Cu4Ge2Se3S3 (Pm)
functional: OFR2
remark: doubtful: it includes the strain energy of another functional's geometry
configurational energy relative to the ordered Pmm2 structure containing 56% unlike pairs: 111.2 meV per atom